According to GFN1-xTB (tight binding), ordered InP0.75Sb0.25 in Amm2 ((100) in-plane biaxial strain of +1.5%, no out-of-plane cell relaxation) (remark: without LO-TO splitting) has a highest zone-center phonon frequency of 308 cm-1. At the DFT-PBEsol level, MgZn2O3 in I4/mmm (biaxially strained by -1.6% in the (001) plane) (remark: without LO-TO splitting) shows a highest zone-center phonon frequency of 503 cm-1. According to DFT-PBEsol, Rh5CuAl4 in P4/mmm (remark: without LO-TO splitting) has a highest zone-center phonon frequency of 406 cm-1. At the PET-OMat-S (machine-learned potential) level, InGa4Al2Sb7 in R3m (remark: without LO-TO splitting) shows a highest zone-center phonon frequency of 311 cm-1. At the BEEF-vdW level, ordered Zn0.25Hg0.75Te in Amm2 (remark: without LO-TO splitting) shows a highest zone-center phonon frequency of 142 cm-1. At the DFT-PBEsol level, Ga3AlB3N7 in R3m (at 4 GPa) (remark: without LO-TO splitting) shows a highest zone-center phonon frequency of 1211 cm-1. At the DFT (r2SCAN) level, hcp aluminum in P6_3/mmc (shear strain of +1.2% between the [1-100] and [0001] directions) (remark: without LO-TO splitting) shows a highest zone-center phonon frequency of 339 cm-1. At the DFT (r2SCAN) level, Li2TlSbO4 in I-42m (remark: without LO-TO splitting) shows a highest zone-center phonon frequency of 704 cm-1. According to DFT (r2SCAN), ordered NaInTe0.5Se1.5 in C2 (remark: without LO-TO splitting) has a highest zone-center phonon frequency of 211 cm-1. According to DFT (r2SCAN), LiInSSe in I212121 (+3% uniaxial strain along [100]) (remark: without LO-TO splitting) has a highest zone-center phonon frequency of 344 cm-1. According to rVV10, SrGe2Br6 in C2/m (remark: without LO-TO splitting) has a highest zone-center phonon frequency of 174 cm-1. At the DFT-PBEsol level, LaSc2InN4 in I4/mmm (remark: without LO-TO splitting) shows a highest zone-center phonon frequency of 540 cm-1. According to optB88-vdW, CaRu2Ge2 in I4/mmm (remark: without LO-TO splitting) has a highest zone-center phonon frequency of 269 cm-1. At the DFT (r2SCAN) level, Cs2SrCl4 in I4/mmm (on the lattice of Cs2CaCl4) (remark: without LO-TO splitting) shows a highest zone-center phonon frequency of 336 cm-1. At the MEAM (force field) level, Ti3Pd5 in P4/mmm (biaxially strained by -1.6% in the (110) plane) (remark: without LO-TO splitting) shows a highest zone-center phonon frequency of 277 cm-1. According to DFT (r2SCAN), Mo2Ag2Cu in I4mm (P = 12 GPa) (remark: without LO-TO splitting) has a highest zone-center phonon frequency of 255 cm-1. According to r2SCAN+D3(BJ), ZrSnS4 in P2/m (remark: without LO-TO splitting) has a highest zone-center phonon frequency of 337 cm-1. According to PET-MAD-S 1.6+D3(BJ) (machine-learned potential), AuPS2 in Cm (remark: without LO-TO splitting) has a highest zone-center phonon frequency of 671 cm-1. According to hybrid DFT (HSE06), Ta2Mn3Si in R-3m (remark: doubtful; without LO-TO splitting) has a highest zone-center phonon frequency of 467 cm-1. At the r2SCAN+D3(BJ) level, ZrN2O6F2 in P-3m1 (remark: without LO-TO splitting) shows a highest zone-center phonon frequency of 1123 cm-1. According to DFT-PBEsol, HfVZn in P4/nmm (remark: without LO-TO splitting) has a highest zone-center phonon frequency of 264 cm-1. At the hybrid DFT (HSE06) level, Mg2AgZn2Hg in C2/m (biaxially strained by +0.75% in the (001) plane) (remark: without LO-TO splitting) shows a highest zone-center phonon frequency of 240 cm-1. According to SevenNet-0 (machine-learned potential), MgZn5SSe5 in Cm (remark: without LO-TO splitting) has a highest zone-center phonon frequency of 319 cm-1. According to BLYP, BaHgF4 in P4/mmm (remark: without LO-TO splitting) has a highest zone-center phonon frequency of 361 cm-1.